Crystal	Space group	Method	Rigidity modulus [GPa]	Young's modulus [GPa]	lab value
rock-salt YN	Fm-3m	r2SCAN+rVV10	131	314	-
Sc3SnN2	P63/mmc	DFT-r2SCAN	99	240	-
TbRh3In2	P-3m1	DFT-r2SCAN	45	124	-
Ca2Mn(PO4)2·2H2O	P-1	r2SCAN+U+rVV10	43	112	-
Ca2BeSi2O7	P-421m	DFT-r2SCAN	67	168	-
BaMg2O3	Cmc21	DFT-r2SCAN	37	98	-
Ni7PdSi8	P-1	DFT-r2SCAN	87	225	-
RuAsSe	P21/c	DFT-r2SCAN	102	249	-
Mg3TeO6	R-3	DFT-r2SCAN	78	198	-
Ta2Te2Se	C2/m	r2SCAN+rVV10	27	68	-
HfTi7V16O56	R-3	DFT-r2SCAN	38	71	-
Sr2RhZn	R3m	DFT-r2SCAN	10	27	-
CdSO3	P21/c	DFT-r2SCAN	19	49	-
CuIn3P2Te2	P-4m2	DFT-r2SCAN	27	70	-
LaRuGe3	I4mm	DFT-r2SCAN	53	135	-
Zr3Ge2	P4/mbm	DFT-r2SCAN	85	210	-
FeB-type TiSi	Pnma	DFT-r2SCAN	106	259	Young's modulus 214.84 GPa
P4S3I2	P-1	r2SCAN+rVV10	6	15	-
Cs12Pb11GaBr24Cl12	P1	DFT-r2SCAN	7	19	-
Lu24Cu7NbO48	P1	r2SCAN+U	72	188	-
UPt3	P63/mmc	DFT-r2SCAN	42	119	-
MnIr5	P2/m	DFT-r2SCAN	195	484	-
LuInO3	Ibca	DFT-r2SCAN	64	170	-
YPt3Al2	Imma	DFT-r2SCAN	66	174	-